DFT results

At the the RPA on two polymorphs (on r²SCAN's orbitals) level, CaF6Si in Fm-3m, #225 shows a RPA total-energy difference with respect to the other phase (positive if this one is higher) of 4 meV per atom.
At the the RPA on two polymorphs (on r²SCAN's orbitals) level, alpha-O5V2 shows a RPA total-energy difference with respect to the other phase (positive if this one is higher) of -23 meV per atom.